First-principles data

Crystal & Space group & Method & Remark & Result \\
\hline
orthorhombic Cd2ZnO3 & Imm2 & GW (G0W0@HSE06) & - & quasiparticle weight at the valence band maximum 0.75; QP weight at the CBM 0.82 \\
orthorhombic Ca2Pd2As & Immm & r²SCAN & - & cell volume per atom 20.9 A^3/atom \\
tetragonal Au2Zn & I4/mmm & r²SCAN & - & ε1 at 633 nm -17; imaginary dielectric function ε2(633 nm) 6.6 \\
U2N2Po & I4/mmm & HSE06 & - & calculated VBM–CBM gap 0.00 eV \\
tetragonal CaScBi & I4/mmm & r²SCAN+rVV10 & - & B0 49 GPa \\
triclinic C28H28Br2Cd2N4O10 & P-1 & r²SCAN+rVV10 & - & elastic stiffness constant C11 23.9 GPa; elastic stiffness constant C12 14.1 GPa; elastic stiffness constant C13 12.2 GPa; elastic stiffness constant C22 41.0 GPa; elastic stiffness constant C23 8.6 GPa; elastic stiffness constant C33 14.4 GPa \\
tetragonal MgHf2Pd9 & P4/mmm & r²SCAN & - & imaginary dielectric function ε2 (interband only) at 0.5 eV 39; imaginary dielectric function ε2 (interband only) at 0.75 eV 12; imaginary dielectric function ε2 (interband only) at 1 eV 7.3; imaginary dielectric function ε2 (interband only) at 1.25 eV 7.9; imaginary dielectric function ε2 (interband only) at 1.5 eV 14; imaginary dielectric function ε2 (interband only) at 2 eV 33 \\
monoclinic Sr3Ag2Ga4 & C2/m & r²SCAN & - & ε1 at 633 nm -10; imaginary dielectric function ε2(633 nm) 13 \\
trigonal Rb2RhF6 & P-3m1 & r²SCAN & - & average net Bader charge per Rb atom 0.93 e; average net Bader charge per Rh atom 2.00 e; average net Bader charge per F atom -0.64 e \\
tetragonal ThPSe & P4/nmm & r²SCAN & metallic, and in good metals electrons carry most of the heat & Pugh's ductility index (B/G) 2.12; longitudinal sound velocity 4.35 km/s; transverse wave speed cT 2.34 km/s; mean sound velocity vm 2.61 km/s; characteristic Debye temperature Θ 272 K; minimal lattice thermal conductivity (k_min) 0.61 W/(m K) \\
monoclinic Ta2Sb5S12 & C2/m & r²SCAN+rVV10 & - & density of electronic states at εF 0.18 per eV per atom \\
monoclinic BiIrO4 & P2_1/c & r²SCAN & - & ρ 10.2 g/cc \\
BaIrGa3 & Pm-3m & r²SCAN & - & ε1 at 633 nm 12; imaginary dielectric function ε2(633 nm) 15 \\
monoclinic Y2Al2Ge3 & C2/m & r²SCAN & - & ε1 at 633 nm 8.7; imaginary dielectric function ε2(633 nm) 20 \\
orthorhombic Ta2NiSe5 & - & r²SCAN+rVV10 & - & Ni 3d partial density of states at the Fermi level per eV per Ni atom 0.26; Ta 5d partial density of states at the Fermi level per eV per Ta atom 0.34; Se 4p partial density of states at the Fermi level per eV per Se atom 0.092 \\
Sr3Ga2Al3 & P63/mmc & r²SCAN & - & n(Ga 4s) per atom summed over filled states 1.4; DOS-weighted average of E − EF over occupied Ga 4s states -5.72 eV; n(Ga 4p) per atom summed over filled states 2.9; DOS-weighted average of E − EF over occupied Ga 4p states -1.80 eV; n(Al 3p) per atom summed over filled states 2.4; DOS-weighted average of E − EF over occupied Al 3p states -2.76 eV \\